compound, case, functional, H···O distance from the defect H atom to the nearest acceptor it points toward [angstrom], nitrogen–hydrogen bond distance in the defect center [angstrom], net spin magnetic moment [μB]
ferroelectric orthorhombic HfO2, "nitrogen dopant on an oxygen site paired with hydrogen at an interstitial site, net charge +2, oxygen site of coordination number 3, defect symmetry C1", r2SCAN, 2.2, 1.017, 0